The initial uptake of MoF6 with no inhibitor on Ru(0001), with a quarter layer of O in hcp hollows (2×2) versus amorphous Si3N4 with 4.3 NH2 and 4.3 NH per nm² (precursor pressure of 10 Pa) was studied in transition-state theory on r2SCAN+rVV10 (no better than guessing on published processes) (remark: this method missed its lab check on sticking probabilities; first steps on ideal surfaces, not a film's selectivity; one patch of a glass that a learned potential made; the slab has a lower form; this approach missed its lab check on selectivity), where its log10 of the uptake rate on O-covered Ru over that on Si3N4 (250 °C) equals 0.2.